LDA gives the neutral Al self-interstitial in AlBrI2 [Cm] (36-atom supercell) (remark: doubtful: the moment doesn't fit the electron count, so bands are partly filled on this k-mesh) a computed widest gap near the Fermi level of 1.360 eV and a computed gap between filled and empty levels of 0.000 eV.
r²SCANh predicts that an Ag-on-Cu substitution in CuInSi2O6 [R3] (substitution level 1/4) (remark: doubtful) has a computed widest gap near the Fermi level of 1.429 eV.
HSEsol gives Cs2PtCl2Br2 [Pmm2] a computed widest gap near the Fermi level of 3.374 eV and a computed gap between filled and empty levels of 3.374 eV.
HSE06 gives In3Ga4PAs6 [P1] a computed widest gap near the Fermi level of 0.909 eV and a computed gap between filled and empty levels of 0.909 eV.